{"formula": "LiRh2As", "sg": "Fm-3m", "xc": "DFT (r2SCAN)", "resistivity at 300 K [μΩ cm]": 17}
{"formula": "Ca2N", "sg": "No. 166", "xc": "DFT (PBEsol)", "resistivity at 300 K [μΩ cm]": 11}
{"formula": "K2Mo3ReO12", "sg": "No. 69", "xc": "DFT (PBEsol)", "resistivity at 300 K [μΩ cm]": 11}
{"formula": "Y2Zn15Al2", "sg": "R-3m", "xc": "DFT (PBEsol)", "resistivity at 300 K [μΩ cm]": 16}
{"formula": "V3MoN4", "sg": "No. 187", "xc": "DFT (PBEsol)", "resistivity at 300 K [μΩ cm]": 10}
{"formula": "Zr3C2N", "sg": "No. 164", "xc": "DFT (PBEsol)", "resistivity at 300 K [μΩ cm]": 12}
{"formula": "Sc8N7", "sg": "No. 225", "xc": "DFT (PBEsol)", "resistivity at 300 K [μΩ cm]": 20}
{"formula": "TbCoIn5", "sg": "No. 123", "xc": "DFT (r2SCAN)", "resistivity at 300 K [μΩ cm]": 13}
{"formula": "Th5Sn3B", "sg": "No. 193", "xc": "DFT (PBEsol)", "resistivity at 300 K [μΩ cm]": 93}
{"formula": "PrAuAl", "sg": "No. 62", "xc": "DFT (r2SCAN)", "resistivity at 300 K [μΩ cm]": 87}
{"formula": "LaCu2Al3", "sg": "P6/mmm", "xc": "DFT (r2SCAN)", "resistivity at 300 K [μΩ cm]": 16}
{"formula": "Pm2BiI2", "sg": "No. 166", "xc": "DFT (r2SCAN)", "resistivity at 300 K [μΩ cm]": 51}